Calculated properties

| compound | symmetry | system | functional | result |
|---|---|---|---|---|
| CuGe2As3 | Cc | - | r2SCAN meta-GGA | principal component of the electric field gradient at the arsenic nucleus -23.77 10²¹ V/m²; EFG asymmetry parameter η at As 0.51; nuclear quadrupole resonance frequency of arsenic-75 93.2 MHz; nuclear quadrupole coupling constant (NQCC) of ⁷⁵As 178.7 MHz |
| Cs2GeAs2 | Ibam | element: As | HSE06 hybrid DFT | principal component of the electric field gradient at the arsenic nucleus -23.28 10²¹ V/m²; EFG asymmetry parameter η at As 0.73; nuclear quadrupole coupling constant (NQCC) of ⁷⁵As 175.0 MHz; nuclear quadrupole resonance frequency of arsenic-75 94.9 MHz |